Simulation summary

PBEsol predicts that Au1 Mg1 Sb1 [F4̄3m, No. 216] has a shear modulus (VRH average) of 28.17 GPa, a VRH-averaged elastic modulus E of 75.63 GPa, a stiffness matrix element C11 of 104.7 GPa, a stiffness matrix element C12 of 67.70 GPa, a stiffness matrix element C44 of 37.33 GPa and a maximum zone-centre vibrational frequency of the computational cell of 219.8 cm⁻¹.
PET-OMAD-S (machine-learned potential) predicts that Al1 Mg1 Zr2 [P4/mmm, No. 123] has a shear modulus (VRH average) of 35.36 GPa, a VRH-averaged elastic modulus E of 92.62 GPa, a stiffness matrix element C11 of 127.5 GPa, a stiffness matrix element C12 of 64.86 GPa, a stiffness matrix element C13 of 60.98 GPa and a stiffness matrix element C33 of 106.0 GPa.
MACE-MPA-0 (machine-learned potential) predicts that Hg1 Mn2 Se1 Te2 [Cm, No. 8] (remark: not the ground state) has a shear modulus (VRH average) of 12.86 GPa, a VRH-averaged elastic modulus E of 34.83 GPa, a Poisson's ratio from the Hill-averaged bulk and shear moduli of 0.354, a polycrystalline longitudinal sound velocity of 3.187 km s⁻¹, an aggregate shear-wave velocity VS of 1.516 km s⁻¹ and a θD from elastic constants of 160.1 K.
PET-OMAD-S (machine-learned potential) gives Pb5Si3 [Cm] a shear modulus (VRH average) of 14.92 GPa, a VRH-averaged elastic modulus E of 39.63 GPa, a Poisson's ratio from the Hill-averaged bulk and shear moduli of 0.328, a polycrystalline longitudinal sound velocity of 2.845 km s⁻¹, an aggregate shear-wave velocity VS of 1.439 km s⁻¹ and a θD from elastic constants of 150.9 K.
PET-OMat-S (machine-learned potential) predicts that Hf2 Mn3 Ti1 V6 [Immm, No. 71] has a shear modulus (VRH average) of 61.32 GPa, a VRH-averaged elastic modulus E of 164.1 GPa, a maximum zone-centre vibrational frequency of the computational cell of 291.9 cm⁻¹, an energy of mixing ΔE_mix (reference states: TiV₂Mn and HfV₂Mn, both in space group Immm) of 3.585 meV atom⁻¹, a Poisson's ratio from the Hill-averaged bulk and shear moduli of 0.338 and a polycrystalline longitudinal sound velocity of 5.439 km s⁻¹.
PET-OMat-S (machine-learned potential) gives Bi1 La2 Sb1 [P4/mmm, No. 123] a shear modulus (VRH average) of 24.19 GPa, a VRH-averaged elastic modulus E of 62.08 GPa, a stiffness matrix element C11 of 78.51 GPa, a stiffness matrix element C12 of 50.14 GPa, a stiffness matrix element C13 of 14.23 GPa and a stiffness matrix element C33 of 115.2 GPa.
PET-MAD-S 1.6 (machine-learned potential) gives Pt2 Rh1 Sc1 [P4/mmm, No. 123] a shear modulus (VRH average) of 90.85 GPa, a VRH-averaged elastic modulus E of 233.8 GPa, a stiffness matrix element C11 of 267.9 GPa, a stiffness matrix element C12 of 128.0 GPa, a stiffness matrix element C13 of 147.1 GPa and a stiffness matrix element C33 of 267.2 GPa.
PBEsol gives Al2 N3 Sc1 [I4̄m2, No. 119] a shear modulus (VRH average) of 69.61 GPa, a VRH-averaged elastic modulus E of 184.9 GPa, a stiffness matrix element C11 of 329.5 GPa, a stiffness matrix element C12 of 57.58 GPa and a stiffness matrix element C13 of 148.9 GPa.